Task: estimate the r²SCAN+rVV10 result for Sn-alloyed anatase TiO2 with 3 Sn on the Ti sublattice per 8 formula units (one special quasirandom structure, stress-free) (remark: this method missed its lab check; these methods wrongly put other TiO2 phases below rutile).
Answer: energy relative to the rutile phase 93.5 meV per formula unit

Q: What does r²SCAN+rVV10 give for a brookite cell of 8 TiO2 units with cerium on 1 of its titanium sites (fully optimized at 0 GPa) (remark: this method missed its lab check; these methods wrongly put other TiO2 phases below rutile; the brookite cell's phonons weren't tested)?
A: The energy relative to the rutile phase is -45.8 meV per formula unit.

Task: estimate the LDA result for the α-PbO2 phase of TiO2 with 1 zinc in place of titanium and 1 oxygen vacancy per 16 formula units (most stable arrangement identified, cell fully relaxed at 0 GPa) (remark: the same calculation in r2SCAN+rVV10 missed its lab check; these methods wrongly put other TiO2 phases below rutile; the α-PbO2-type cell's phonons weren't tested).
Answer: energy relative to the rutile phase 7.3 meV per formula unit

Q: What does PBEsol give for a brookite TiO2 supercell of 16 formula units with 1 Ti replaced by Pb and 1 O removed (most stable arrangement identified, cell fully relaxed at 0 GPa) (remark: the same calculation in r2SCAN+rVV10 missed its lab check; the rutile cell is partly reconstructed; the rutile cell can't hold a distortion that may lower it; the brookite cell is partly reconstructed; these methods wrongly put other TiO2 phases below rutile; the brookite cell's phonons weren't tested)?
A: The energy relative to the rutile phase is -62.6 meV per formula unit.

Q: What does HSE06 on r²SCAN+rVV10 geometries give for an anatase TiO2 supercell of 16 formula units with 1 Al and 1 V substituting for Ti (most stable arrangement identified, cell fully relaxed at 0 GPa) (remark: the same calculation in r2SCAN+rVV10 missed its lab check; these methods wrongly put other TiO2 phases below rutile)?
A: The energy relative to the rutile phase is -64.0 meV per formula unit.

Q: What does LDA give for anatase TiO2 co-doped with 1 Al on Ti and 1 Cl on O sites per 8 formula units (most stable arrangement identified, cell fully relaxed at 0 GPa) (remark: the same calculation in r2SCAN+rVV10 missed its lab check; these methods wrongly put other TiO2 phases below rutile)?
A: The energy relative to the rutile phase is 26.7 meV per formula unit.

Q: What does LDA give for an α-PbO2-type (TiO2)_16 cell with Al occupying 1 and P occupying 1 of the Ti positions (most stable arrangement identified, cell fully relaxed at 0 GPa) (remark: the same calculation in r2SCAN+rVV10 missed its lab check; the rutile cell can't hold a distortion that may lower it; these methods wrongly put other TiO2 phases below rutile; the α-PbO2-type cell's phonons weren't tested)?
A: The energy relative to the rutile phase is -39.7 meV per formula unit.

Task: estimate the LDA result for an anatase TiO2 supercell of 8 formula units with 2 Ga and 2 Sb substituting for Ti (most stable arrangement identified, cell fully relaxed at 0 GPa) (remark: the same calculation in r2SCAN+rVV10 missed its lab check; these methods wrongly put other TiO2 phases below rutile).
Answer: energy relative to the rutile phase 151.0 meV per formula unit

Task: estimate the HSE06 on r²SCAN+rVV10 geometries result for an anatase TiO2 supercell of 8 formula units with 4 In and 4 Sb substituting for Ti (most stable arrangement identified, cell fully relaxed at 0 GPa) (remark: the same calculation in r2SCAN+rVV10 missed its lab check; these methods wrongly put other TiO2 phases below rutile).
Answer: energy relative to the rutile phase 156.4 meV per formula unit

Task: estimate the r²SCAN+rVV10 result for the α-PbO2 phase of TiO2 with 2 erbium in place of titanium and 1 oxygen vacancy per 12 formula units (most stable arrangement identified, cell fully relaxed at 0 GPa) (remark: this method missed its lab check; the rutile cell can't hold a distortion that may lower it; the α-PbO2-type cell is partly reconstructed; these methods wrongly put other TiO2 phases below rutile; the α-PbO2-type cell's phonons weren't tested).
Answer: energy relative to the rutile phase -78.6 meV per formula unit

Task: estimate the PBEsol result for a brookite cell of 8 TiO2 units with silicon on 4 of its titanium sites (one special quasirandom structure, stress-free) (remark: the same calculation in r2SCAN+rVV10 missed its lab check; these methods wrongly put other TiO2 phases below rutile; the brookite cell's phonons weren't tested).
Answer: energy relative to the rutile phase -6.3 meV per formula unit

Q: What does LDA give for α-PbO2-type TiO2 with 1 La for Ti and 1 V for Ti in 8 formula units (lowest arrangement found, stress-free) (remark: the same calculation in r2SCAN+rVV10 missed its lab check; the rutile cell is partly reconstructed; the α-PbO2-type cell is partly reconstructed; these methods wrongly put other TiO2 phases below rutile; the α-PbO2-type cell's phonons weren't tested)?
A: The energy relative to the rutile phase is -79.2 meV per formula unit.